r2SCAN+rVV10 gives 1L-HfNCl/1L-W₀.₅Mo₀.₅Te₂ an adhesion energy of 14.34 meV/Å², a d_int of 3.589 angstrom and an interface dipole (ID) of -0.122 eV.